compound; space group; case; theory; remark; result
AlIn3N3P; #156; (11-20) facet, 5.3 Å film; HSE06 hybrid DFT; -; IP 5.56 eV
Sn3Pd4Mg2; #12; (110) facet, 7.8 Å film; r2SCAN+SOC; -; WF 3.90 eV
Sn3Br2I4; #164; neutral interstitial Li (Li_{i}), 36-atom cell, from the pure elements; r2SCAN+rVV10; -; ΔE_f -0.44 eV
Bi2CaO4; #12; (010) facet, 8.8 Å film; r2SCAN meta-GGA; -; IP 5.04 eV
SnPt2Sr2; #15; (100) facet, 9.8 Å film; r2SCAN meta-GGA; -; "mean nearest-neighbour distance 2.847 Å; film thickness t from the outermost nuclear positions 8.395 Å; shortest nearest-neighbor distance 2.673 Å"
Ta5NbIn2; I4/mmm; -; r2SCAN meta-GGA; -; bulk modulus B_0 165 GPa
TaMoN2; P-6m2; -; BEEF-vdW; -; density of states N(E) averaged over approximately E_F ± 0.2 eV 0.379 states/eV per atom
Sn2In4Au3; #156; Mg incorporated on the Sn sublattice (MgSn) (site 1 of 2), 1 in 8; r2SCAN meta-GGA; doubtful; energy of substitution -1.02 eV
ordered Cd0.625Hg0.25Zn0.125S; #1; neutral Hg-on-Cd antisite (HgCd) (site 3 of 5), 32-atom cell; GW (G₀W₀@r2SCAN); -; "calculated maximum gap around the Fermi energy 1.320 eV; calculated E_LUMO − E_HOMO 1.320 eV"
U2N2Te; #139; (101) facet, 11.0 Å film; HSE06 hybrid DFT; doubtful: it includes the strain energy of another functional's geometry; surface energy γ 0.90 J m-2
Cd3ZnSeTe3; Pmm2; Al substituting for Cd (next to 1 Se and 3 Te), 1 in 12; vdW-DF2; doubtful: it includes the strain energy of another functional's geometry; energy of substitution -0.05 eV
V4InC2Sb; P-6m2; Zn substituting for In, 1 in 4; r2SCAN meta-GGA; -; density of states N(E) averaged over approximately E_F ± 0.4 eV 0.735 states/eV per atom